Q: What does HSE06@PBE give for Mo<sub>2</sub>SSe<sub>2</sub>Te (space group P3m1) (+1.5% (0001) biaxial strain)?
A: The theoretical smallest direct gap is 1.848 eV.

Q: What does HSE06 hybrid DFT give for a freestanding sheet of GeSe?
A: The theoretical smallest direct gap is 1.547 eV.